First-principles data

1. monoclinic NbTa$_{8}$V$_{5}$ (Pm): r²SCAN (remark: doubtful: it includes the strain energy of another functional's geometry) mixing enthalpy with respect to R-3m Ta$_{4}$Nb$_{3}$ and R-3m Ta$_{4}$V$_{3}$ 5.517 meV/atom